DFT results

| crystal | symmetry | system | theory | result |
|---|---|---|---|---|
| Ca2MnPt4Ga3 | #115 | Ga_Pt⁰ (site 1 of 3), 30-atom cell | DFT (PBEsol) | mean density of states in a window of roughly ±0.4 eV centred on E_F 0.501 states/eV per atom; spin polarization near E_F -12.62 %; net spin magnetization integrated over the cell 12.06 μ_B; largest atomic spin magnetic moment 3.702 μ_B |
| MgHgZn4Te6 | #156 | - | DFT (LDA) | ΔE_f -0.41 eV/atom |
| Ba2Zr3O8 | #12 | - | DFT (PBEsol) | VRH shear modulus G 40.80 GPa; VRH-averaged elastic modulus E 108.8 GPa; VRH Poisson's ratio 0.334; polycrystalline longitudinal sound velocity 5.555 km/s; transverse wave speed c_T in a polycrystalline solid 2.775 km/s; θ_D^el 365.5 K |
| PtAg2 (001) surface | #10 | 12.3 Å film | DFT (PBEsol) | surface energy per unit area 1.40 J/m^2 |
| RhPt2 (001) surface | #141 | 11.6 Å film | DFT (PBEsol) | surface energy per unit area 2.60 J/m^2 |
| TiAl2 | #65 | Mn_Al (site 1 of 3), 1 in 24 | DFT (r2SCAN) | energy of substitution 0.40 eV |
| MgAuBiTe3 | #11 | - | SevenNet-0 (machine-learned potential) | ΔE_f -0.37 eV/atom |
| Ca2LaAg2Ge2 | - | (11-20)-cut slab, about 11 Å thick (on the ordered crystal's own axes) | DFT (r2SCAN) | mean density of states in a window of roughly ±0.2 eV centred on E_F 0.453 states/eV per atom |
| YAlGeO5 | #55 | Zn_Al, 1 in 4 | DFT (r2SCAN) | net spin magnetization integrated over the cell 1 μ_B; largest atomic spin magnetic moment 0.306 μ_B |
| Nb2Se3 | P3m1 | - | r²SCAN+D3(BJ) | mean density of states in a window of roughly ±0.2 eV centred on E_F 0.452 states/eV per atom |
| HfTi2Ni2Si3 | #6 | - | DFT (r2SCAN) | mean density of states in a window of roughly ±0.4 eV centred on E_F 0.779 states/eV per atom |
| Pt2NiCu5 | Pbam | neutral Ni-on-Cu antisite (site 3 of 3), 32-atom cell | DFT (r2SCAN) | mean density of states in a window of roughly ±0.4 eV centred on E_F 0.780 states/eV per atom |